Crystal & Symmetry & System & Method & Remark & ΔE (vs. Pnnm phase) [meV per atom] \\
\hline
1T-PdSe2 & P-3m1 & started as octahedral (1T) & BLYP & doubtful: it includes the strain energy of another functional's geometry & -12.88 \\
GaS (gallium(II) sulfide) & Pnnm, No. 58 & starting from the P21/c structure & DFT (LDA) & doubtful: it includes the strain energy of another functional's geometry & 0.050 \\